DFT results

PBE+U predicts that Ba₂FeSn₂O₇ (space group P4̄2₁m, No. 113) has a formation energy of -2.3 eV/atom.

DFT-PBE gives a sheet of SnGeIn4Te8 a formation energy of -0.2 eV/atom.

DFT-PBE predicts that Hg₂ZnS₂Se (space group I4̄m2, No. 119) has a formation energy of -0.4 eV/atom.

SevenNet-l3i5 (machine-learned potential) gives double perovskite MgBa₂TeO₆ a formation energy of -2.3 eV/atom.